| Crystal | Space group | Case | Theory | Remark | Lowest resonance frequency in phonon scattering from the phase shifts, including broad resonances [THz] |
|---|---|---|---|---|---|
| wurtzite aluminum nitride | - | substitutional W impurity at the Al site, +2 charge state with 1 unpaired e⁻ | HSE06 (partly with r2SCAN force constants) + T-matrix | not checked against measurements; the defect's scattering is probably a little low; a charged defect's resonance can depend on the cell's size; leaves out scattering by the defect's spin or reorientation; from a small supercell, whose images affect the defect strongly; the force constants are rough | 2.6 |
| 4H-SiC | P63mc | Cu on Si's site, 4H polytype, hexagonal (h) Si site, neutral, 3 unpaired electrons | PBEsol (partly with r2SCAN force constants) + T-matrix | not checked against measurements; leaves out scattering by the defect's spin or reorientation; from a small supercell, whose images affect the defect strongly | 5.0 |
| magnesium oxide | Fm-3m | substitutional As impurity at the O site, charge-neutral, 1 unpaired spin | PBEsol (partly with r2SCAN force constants) + T-matrix | not checked against measurements; leaves out scattering by the defect's spin or reorientation; sensitive to a small gap between the defect's levels | 4.2 |
| zinc-blende Ge0.5Si0.5 | - | interstitial Au, ordered host, defect in charge state +1 | PBEsol (partly with r2SCAN force constants) + T-matrix | not checked against measurements; the real, disordered material conducts heat much less well; rough, as an atom is too loosely held to be harmonic | 0.66 |
| carbon | Fd-3m | substitutional In, q = +1, 2 unpaired spins | PBEsol (partly with r2SCAN force constants) + T-matrix | not checked against measurements; leaves out scattering by the defect's spin or reorientation; rough, as its spin state depends on the k-points | 5.2 |
| zinc-blende boron arsenide | - | substitutional H impurity at the As site, charge state -1, 1 unpaired electron, off-center H | r2SCAN + T-matrix | not checked against measurements; leaves out scattering by the defect's spin or reorientation | 6.9 |